glassy InGaZnO4, Zn atom (bonded to 4 O; 3.50 Å from the defect) at interstitial H (charge -1; as H on metal; nearest metals Ga at 1.7 Å, Zn at 1.7 Å, Ga at 3.0 Å, In at 3.3 Å and Ga at 3.4 Å); HSE06 on r²SCAN geometries (remark: such values missed their lab check; a learned potential made the glass; the structure isn't a minimum in HSE06; usually not the lowest form at this charge); ⁶⁷Zn quadrupolar coupling constant C_Q: 31.8 MHz